Computed values

Formula, System, Method, Remark, Transition-state Bader charge q of the reacting nitrogen atom [e], Transition-state Bader charge q of the reacting silicon atom [e], Transition-state Bader charge q of the reacting oxygen atom [e], Transition-state Bader charge q of the reacting hydrogen atom [e]
α-cristobalite SiO2(101) with 4.9 single silanols per nm², "etch step (*NH)SiF2(CH3) + H2O(g) → *NH2 + SiF2(CH3)(OH)(g) (H2O breaking the last Si-N back bond), 1.63 nm² cell", r²SCAN+rVV10, charges from the smooth valence density, -1.89, 3.11, -1.35, 0.58